{"formula": "cubic Ca₈PN₄", "sg": "F4̄3m, No. 216", "case": "C_N, 25% C doping", "xc": "r2SCAN", "remark": "doubtful: the average over energy may be far from the value at the Fermi level itself, and can even change the other way", "average DOS within approximately ±0.4 eV of the Fermi level [states/eV per atom]": 0.560}
{"formula": "monoclinic ordered HfNiSi₀.₅Ge₁.₅", "sg": "Pm, No. 6", "xc": "HSE06", "computed band gap E_g [eV]": 0.00}
{"formula": "tetragonal Y₄ScAu₅", "sg": "P4/mmm, No. 123", "case": "(110) facet, 7.4 Å thick", "xc": "HISS", "average DOS within approximately ±0.2 eV of the Fermi level [states/eV per atom]": 0.696}
{"formula": "Sc2SbBi", "sg": "P63/mmc", "case": "Y substituting for Sc, 1 in 16", "xc": "r2SCAN", "remark": "doubtful", "average DOS within approximately ±0.4 eV of the Fermi level [states/eV per atom]": 0.203}
{"formula": "rhombohedral ZrS₂", "sg": "R3̄m, No. 166", "case": "2D form, number of layers: 1", "xc": "r²SCAN+D3(BJ)-ATM", "directionally averaged hole effective mass (harmonic mean) [mₑ]": 0.281}
{"formula": "monoclinic ordered Cu₂ZnSnSe₀.₅S₁.₅Te₂", "sg": "Cm, No. 8", "xc": "PBEsol", "ΔH_f [eV atom⁻¹]": -0.27}
{"formula": "rhombohedral Sc₄Rh₂CuZn", "sg": "R3̄m, No. 166", "case": "neutral V_Zn, 32-atom supercell", "xc": "BEEF-vdW", "average DOS within approximately ±0.4 eV of the Fermi level [states/eV per atom]": 0.714}
{"formula": "tetragonal CuCd₂AlS₄", "sg": "I4̄, No. 82", "xc": "HSE06", "ΔH_f [eV atom⁻¹]": -0.85}
{"formula": "B2 VRu", "xc": "optB86b-vdW", "average DOS within approximately ±0.4 eV of the Fermi level [states/eV per atom]": 1.644}
{"formula": "tetragonal Ca₅Au₄In", "sg": "P4/mmm, No. 123", "case": "(110) facet, 10.1 Å thick", "xc": "PBEsol", "average DOS within approximately ±0.2 eV of the Fermi level [states/eV per atom]": 0.647}
{"formula": "cubic Pa₃P₄", "sg": "I4̄3d, No. 220", "case": "neutral V_P, 28-atom supercell", "xc": "r2SCAN", "average DOS within approximately ±0.4 eV of the Fermi level [states/eV per atom]": 1.456}
{"formula": "triclinic Cs₂Ag₂ZrS₃Se", "sg": "P1, No. 1", "case": "Cl_S (site 1 of 3), site fraction 1/12", "xc": "B1WC", "computed widest band gap in the vicinity of the Fermi level [eV]": 1.671, "computed energy of the lowest unoccupied state relative to the highest occupied state [eV]": 1.029, "net μ_spin per cell [μ_B]": 1, "largest single-site spin moment (m_max) [μ_B]": 0.257}
{"formula": "In3GaAs4", "sg": "Amm2", "case": "Cd substituting for In (site 2 of 4), 1 in 12", "xc": "r²SCAN-L", "remark": "doubtful: it includes the strain energy of another functional's geometry", "substitution energy [eV]": 0.84}
{"formula": "Suzuki-type Li₆FeCl₈", "case": "Br_Cl (6-fold site), 12.5% Br doping", "xc": "SCAN+rVV10", "remark": "doubtful: the average over energy may be far from the value at the Fermi level itself, and can even change the other way", "average DOS within approximately ±0.4 eV of the Fermi level [states/eV per atom]": 0.280}
{"formula": "orthorhombic Rb₂PdF₃Br", "sg": "Amm2, No. 38", "case": "neutral V_Rb, 28-atom supercell", "xc": "r2SCAN", "net μ_spin per cell [μ_B]": 1, "largest single-site spin moment (m_max) [μ_B]": 0.158}
{"formula": "orthorhombic CoGe", "sg": "Pnma, No. 62", "case": "(001) facet, 6.0 Å thick", "xc": "PBEsol", "E_surf [J/m²]": 2.05}
{"formula": "Ti4IrCo", "sg": "P4/mmm", "xc": "PBEsol", "bulk modulus B [GPa]": 177}
{"formula": "rhombohedral PbSnPo₂", "sg": "R3̄m, No. 166", "case": "(101̄0) facet, 8.0 Å thick", "xc": "optB88-vdW", "VBM depth below vacuum [eV]": 4.56}
{"formula": "tetragonal CaY₂In₉", "sg": "P4/mmm, No. 123", "case": "neutral V_In (site 2 of 4), 24-atom supercell", "xc": "LDA", "remark": "doubtful", "average DOS within approximately ±0.4 eV of the Fermi level [states/eV per atom]": 0.508}
{"formula": "rhombohedral Sc₄RhZnGa₂", "sg": "R3̄m, No. 166", "case": "neutral Ga_Rh, 32-atom supercell", "xc": "r²SCAN-L", "average DOS within approximately ±0.4 eV of the Fermi level [states/eV per atom]": 0.538}
{"formula": "rhombohedral NiAgAl₃", "sg": "R3m, No. 160", "case": "(112̄0) facet, 8.5 Å thick", "xc": "BEEF-vdW", "vacuum work function [eV]": 4.32}
{"formula": "tetragonal Hf₂FeIr", "sg": "P4/mmm, No. 123", "xc": "r2SCAN", "average DOS within approximately ±0.4 eV of the Fermi level [states/eV per atom]": 0.566, "spin polarisation near the Fermi level [%]": 14.65, "largest single-site spin moment (m_max) [μ_B]": 1.618}
{"formula": "orthorhombic Ti₃Ta", "sg": "Imm2, No. 44", "case": "(100) facet, 8.4 Å thick", "xc": "EAM (force field)", "E_surf [J/m²]": 1.67}
{"formula": "4H-NbSe2", "sg": "P-6m2", "case": "Sn substituting for Nb (site 1 of 3), 1 in 16", "xc": "optPBE-vdW", "remark": "doubtful: the cells may differ in a second way, such as a distortion that only some of them made, so their differences needn't come from the stated change", "substitution energy [eV]": 3.37}